Calculated properties

r2SCAN+rVV10 and r2SCAN predicts that BrIPb (Pnma) has a hole Fröhlich coupling constant of 3.30, a binding energy E_pol of a hole polaron of 48 meV, an effective mass of the hole polaron of 1.4 m_0 and a mean LO phonon frequency ω_LO of 14 meV. r2SCAN+rVV10 and r2SCAN predicts that ottemannite S₃Sn₂ (Pnma) has a hole Fröhlich coupling constant of 1.37, a binding energy E_pol of a hole polaron of 37 meV, an effective mass of the hole polaron of 0.98 m_0 and a mean LO phonon frequency ω_LO of 27 meV. DFT (r2SCAN) predicts that MgGa2SiAs4 (I-42m) has a hole Fröhlich coupling constant of 0.196, a binding energy E_pol of a hole polaron of 7.1 meV and a mean LO phonon frequency ω_LO of 36 meV. DFT (r2SCAN) predicts that CdCuO₄V (Cmcm) has a hole Fröhlich coupling constant of 2.80, a binding energy E_pol of a hole polaron of 115 meV, an effective mass of the hole polaron of 3.2 m_0 and a mean LO phonon frequency ω_LO of 39 meV. DFT (r2SCAN) predicts that Ca3MoN4 (Pmn21) has a hole Fröhlich coupling constant of 3.20, a binding energy E_pol of a hole polaron of 220 meV, an effective mass of the hole polaron of 8.0 m_0 and a mean LO phonon frequency ω_LO of 66 meV. DFT (r2SCAN) gives N₈Si₅Sr₂ (Pmn2₁) a hole Fröhlich coupling constant of 3.14, a binding energy E_pol of a hole polaron of 204 meV, an effective mass of the hole polaron of 3.2 m_0 and a mean LO phonon frequency ω_LO of 62 meV. DFT (r2SCAN) gives CuAu-ordered Ga2AsP (P-4m2) a hole Fröhlich coupling constant of 0.178, a binding energy E_pol of a hole polaron of 7.6 meV and a mean LO phonon frequency ω_LO of 42 meV. DFT (r2SCAN) gives Sc2S3 (Fddd) a hole Fröhlich coupling constant of 1.29, a binding energy E_pol of a hole polaron of 61 meV, an effective mass of the hole polaron of 0.97 m_0 and a mean LO phonon frequency ω_LO of 46 meV. DFT (r2SCAN) predicts that Sb2O(SO4)2 (P41212) has a hole Fröhlich coupling constant of 7.46 and a mean LO phonon frequency ω_LO of 42 meV. r2SCAN+rVV10 and r2SCAN predicts that BiS₂Sc (P1) has a hole Fröhlich coupling constant of 0.714, a binding energy E_pol of a hole polaron of 22 meV, an effective mass of the hole polaron of 0.26 m_0 and a mean LO phonon frequency ω_LO of 31 meV. DFT (r2SCAN) gives Ba₂C₃FLaO₉ (P2₁/m) a hole Fröhlich coupling constant of 8.73 and a mean LO phonon frequency ω_LO of 46 meV. r2SCAN+rVV10 and r2SCAN gives molybdenite (MoS₂) (P6₃/mmc) a hole Fröhlich coupling constant of 0.009, a binding energy E_pol of a hole polaron of 0.42 meV, an effective mass of the hole polaron of 0.77 m_0 and a mean LO phonon frequency ω_LO of 49 meV. DFT (r2SCAN) predicts that Ca₂MoO₅ (C2) has a hole Fröhlich coupling constant of 4.51, a binding energy E_pol of a hole polaron of 354 meV and a mean LO phonon frequency ω_LO of 75 meV. DFT (r2SCAN) predicts that P₃Tc (Pnma) has a hole Fröhlich coupling constant of 0.358, a binding energy E_pol of a hole polaron of 16 meV and a mean LO phonon frequency ω_LO of 44 meV. DFT (r2SCAN) gives Sr(SCN)2 (C2/c) a hole Fröhlich coupling constant of 5.70 and a mean LO phonon frequency ω_LO of 26 meV. DFT (r2SCAN) predicts that BiKP₂S₆ (P2₁) has a hole Fröhlich coupling constant of 3.96, a binding energy E_pol of a hole polaron of 86 meV and a mean LO phonon frequency ω_LO of 21 meV.